Simulation summary

We ran LAK on a (110)-oriented surface of In$_{2}$O$_{3}$ (space group C2/m) (thickness t = 6.4 Å) (remark: doubtful: it includes the strain energy of another functional's geometry) and found that its surface energy σ is 1.0 J/m^2.
We ran PET-OMat-S (machine-learned potential) on a (010)-oriented surface of beta-NiAs$_{2}$ (thickness t = 8.6 Å) and found that its surface energy σ is 0.9 J/m^2.
We ran PBEsol on a (10-10)-oriented surface of FePd (space group P6$_{3}$/mmc) (thickness t = 4.6 Å) and found that its surface energy σ is 1.8 J/m^2.
When a (001)-oriented surface of ullmannite NiSbS (thickness t = 8.8 Å) is calculated with PET-OMat-S (machine-learned potential), the surface energy σ is 0.4 J/m^2.
When a (11-20)-oriented surface of L11 NiCu (space group R-3m) (thickness t = 4.9 Å) is calculated with PBEsol, the surface energy σ is 2.5 J/m^2.
When a (001)-oriented surface of Hf$_{3}$CN$_{2}$ (space group Immm) (thickness t = 4.8 Å) is calculated with r²SCAN, the surface energy σ is 2.9 J/m^2.
When a (11-20)-oriented surface of Cd$_{5}$SSe$_{2}$Te$_{2}$ (space group R3m) (thickness t = 6.7 Å) is calculated with PW91 (remark: doubtful: it includes the strain energy of another functional's geometry), the surface energy σ is 0.3 J/m^2.
We ran PET-OMat-S (machine-learned potential) on the (010) surface of AuAlAsBr (space group Cc) (18.2 Å film) and found that its surface energy σ is 0.2 J/m^2.
When a (010)-oriented surface of FeCoB (space group Ima2) (thickness t = 10.1 Å) is calculated with PBE, the surface energy σ is 3.1 J/m^2.
We ran PBEsol on a (0001)-oriented surface of D019 Zr$_{3}$Al (thickness t = 7.5 Å) and found that its surface energy σ is 1.9 J/m^2.
We ran PBEsol on a (100)-oriented surface of NbAsP (space group C2/m) (thickness t = 4.0 Å) (remark: doubtful: it includes the strain energy of another functional's geometry) and found that its surface energy σ is 1.6 J/m^2.
We ran PET-OMAD-S (machine-learned potential) on a (100)-oriented surface of In$_{5}$N$_{2}$P$_{3}$ (space group Imm2) (thickness t = 7.8 Å) and found that its surface energy σ is 0.7 J/m^2.
We ran PBE on a (111)-oriented surface of L12 Ag$_{3}$Au (thickness t = 4.8 Å) and found that its surface energy σ is 0.7 J/m^2.
When the (100) surface of MgSiO3 (space group C2/m) (15.5 Å film) is calculated with MACE-MPA-0 (machine-learned potential), the surface energy σ is 0.9 J/m^2.
We ran r2SCAN+rVV10 on a (110)-oriented surface of full-Heusler MnCo$_{2}$Sb (thickness t = 4.2 Å) (remark: doubtful: it includes the strain energy of another functional's geometry) and found that its surface energy σ is 1.9 J/m^2.
When a (010)-oriented surface of TaTiSi$_{2}$ (space group Cmmm) (thickness t = 11.1 Å) is calculated with PBE (remark: doubtful: it includes the strain energy of another functional's geometry), the surface energy σ is 1.3 J/m^2.